Calculated properties

Au8In2Sb [C2/m]; r2SCAN; cell volume per atom: 20.0 Å^3/atom
SbAs3Se6 [P2_1/m], [100] axis strained uniaxially by -1.6%; r²SCAN+D3(BJ); cell volume per atom: 25.4 Å^3/atom